Simulation summary

Formula, Symmetry, Case, Functional, Remark, Result
hafnon (HfSiO4), -, "H_i–P_Si, charge -2, atom: P with 3 O at 1.57 to 1.60 Å and 1 Si at 2.30 Å, part of the defect", r2SCAN ΔSCF, "such values missed their lab check, which had only other elements", P 2p binding energy minus that of phosphorus substituting for silicon in charge state +1 -3.05 eV; P 2p initial-state CLS vs. P_Si (q = +1) -2.70 eV; core-hole screening contribution to the P 2p binding-energy shift with respect to substitutional P_Si with charge +1 -0.35 eV
GaP, -, "H_i–Mg_Ga, charge 0, atom: P with 1 H at 1.41 Å and 3 Ga at 2.37 to 2.38 Å, 1.4 Å from the defect", PBEsol ΔSCF on r2SCAN geometries, "such values missed their lab check, which had only other elements; one k-point can split like atoms by about 0.3 eV", P 2p core-level shift (CLS) referenced to the ideal bulk crystal 0.69 eV
4H-SiC, P6_3mc, "P_Si–Mg_Si, 4H polytype, charge -1, on the Si site with 4 C at 1.88 to 1.89 Å, atom: P with 4 C at 1.73 to 1.84 Å, part of the defect", PBEsol ΔSCF on r2SCAN geometries, "such values missed their lab check, which had only other elements", P 2p binding energy minus that of phosphorus substituting for silicon in charge state +1 -0.95 eV
Al2O3 on the In-terminated (001) face of InP, -, P atom (bonded to 4 In at 2.60 to 2.69 Å; 2.6 Å from the defect's centre; 1.6 Å into the InP from the interface) at an In dangling bond (backed by two P and one O) (charge +1; 0.6 Å into the InP from the interface) in a stack, PBEsol ΔSCF on HSE06 geometries, atoms' shifts narrowly missed their lab check; one small model of the interface; the defect has rebonded away from its first site, "P 2p core-level shift (CLS) referenced to the same atom in the defect-free cell 0.58 eV; P 2p core-level shift in the initial-state approximation, with respect to the same atom in the absence of the defect 0.65 eV; contribution of final-state screening to the phosphorus 2p XPS shift compared with the same atom without the defect -0.07 eV"